First-principles data

- BaUO₄ in Pbcm, temperature: 600: Boltzmann equation in r2SCAN+U average κ_lat (r2SCAN+U, 600 K) 1.58 W m-1 K-1, lowest directional κ_L at 600 K (r2SCAN+U, phonon BTE) 1.22 W m-1 K-1, ratio of κ_ph along the most conductive direction to that along the least conductive (600 K, Boltzmann equation, r²SCAN+U) 1.52, average frequency-normalised phonon broadening at 600 K from r2SCAN+U Boltzmann transport calculations 5.60 %, κ_C/(κ_P + κ_C) at T = 600 K (r2SCAN+U phonon BTE) 29.00 %
- wakefieldite (YVO₄), temperature: 600: Boltzmann equation in r2SCAN+U average κ_lat (r2SCAN+U, 600 K) 4.60 W m-1 K-1, lowest directional κ_L at 600 K (r2SCAN+U, phonon BTE) 4.09 W m-1 K-1, ratio of κ_ph along the most conductive direction to that along the least conductive (600 K, Boltzmann equation, r²SCAN+U) 1.40, average frequency-normalised phonon broadening at 600 K from r2SCAN+U Boltzmann transport calculations 4.08 %, κ_C/(κ_P + κ_C) at T = 600 K (r2SCAN+U phonon BTE) 13.15 %
- mariinskite (BeCr₂O₄), temperature: 600: Boltzmann equation in r2SCAN+U (remark: without scattering by spins) average κ_lat (r2SCAN+U, 600 K) 19.4 W m-1 K-1, lowest directional κ_L at 600 K (r2SCAN+U, phonon BTE) 16.50 W m-1 K-1, ratio of κ_ph along the most conductive direction to that along the least conductive (600 K, Boltzmann equation, r²SCAN+U) 1.33